r2SCAN gives FrAu3S2 (P-3m1) a me* of 0.37 m_0. HSEsol predicts that Tl2CdF4 (I4/mmm) has a me* of 0.51 m_0. PBEsol predicts that NaAcSbH (P-6m2) has a me* of 0.25 m_0. LDA gives CsRbK2O4 (C2) a me* of 0.93 m_0. r2SCAN predicts that InAlTe3 (Cc) has a me* of 0.27 m_0. BEEF-vdW gives Cs2Au2Zn2TeSe3 (Cm) a me* of 0.29 m_0. r2SCAN+D3(BJ)-ATM predicts that FrYSe2 (R-3m) has a me* of 0.46 m_0. r2SCAN+D3(BJ) predicts that Na2AgNbO4 (I-42m) has a me* of 0.64 m_0. PBEsol predicts that MgZn2Cd2Te5 (P1) has a me* of 0.09 m_0. LDA predicts that ScSb3Se4S2 (Pm) has a me* of 0.28 m_0. r2SCAN+D4 gives Ca2Al3InO8 (Pm) a me* of 0.45 m_0. r2SCAN+D3(BJ) gives CsGeSbI6 (P312) a me* of 0.66 m_0.